When LaTiAu2Zn (I-4m2) is calculated with DFT (r2SCAN), the minimum optical phonon frequency ω_min at the Γ point (imaginary modes negative) is 74.98 1/cm.

When Ga3Al2BAs6 (P3m1, #156) (+1.6% biaxial strain in the (0001) plane, other dimensions held) is calculated with GFN1-xTB (tight binding), the minimum optical phonon frequency ω_min at the Γ point (imaginary modes negative) is 33.45 1/cm.

When HfRhNiCu (Pmmm) (-0.8% biaxial strain in the (001) plane) is calculated with PET-OMat-S (machine-learned potential), the minimum optical phonon frequency ω_min at the Γ point (imaginary modes negative) is 124.5 1/cm.

We ran DFT (r2SCAN) on CdHgZn2Se4 (Cm, #8) (+2% uniaxial strain along [100], other dimensions held) and found that its minimum optical phonon frequency ω_min at the Γ point (imaginary modes negative) is 25.50 1/cm.

We ran DFT (PBEsol) on MgAl2TiO6 (R3) (-1.2% uniaxial strain along [0001]) and found that its minimum optical phonon frequency ω_min at the Γ point (imaginary modes negative) is 246.3 1/cm.

We ran DFT (r2SCAN) on rhombohedral BaTiO3 (R3m, #160) and found that its minimum optical phonon frequency ω_min at the Γ point (imaginary modes negative) is 170.3 1/cm.

We ran DFT (PBEsol) on Ba3SSe2 (P-3m1, #164) and found that its minimum optical phonon frequency ω_min at the Γ point (imaginary modes negative) is 61.77 1/cm, its ⟨ε_∞⟩ is 5.339, its direction-averaged lattice contribution to the thermal conductivity at 300 K is 4.535 W m⁻¹ K⁻¹, its κ_L (⊥ c, 300 K) is 4.465 W m⁻¹ K⁻¹, its κ_L along the c axis at 300 K is 4.675 W m⁻¹ K⁻¹ and its orientation-averaged phonon thermal conductivity at 300 K for isotopically pure material is 4.586 W m⁻¹ K⁻¹.

We ran PET-OMat-S (machine-learned potential) on MgHg3ZnTe5 (R3m, #160) (at 1.5 GPa) and found that its minimum optical phonon frequency ω_min at the Γ point (imaginary modes negative) is 16.41 1/cm.